{"formula": "monoclinic Li4NiP2O8", "sg": "P21/c, #14", "xc": "r2SCAN+U", "ρ [g/cm3]": 2.86, "E_compound − E_competing phases [meV/atom]": 36}